| compound | space group | functional | remark | ΔE_mix vs. C2/m ZrTi3N4 and C2/m ZrHf3N4 [meV per atom] |
|---|---|---|---|---|
| monoclinic ordered Zr0.25Hf0.25Ti0.5N | C2/m | r²SCAN | doubtful: it includes the strain energy of another functional's geometry | 7.901 |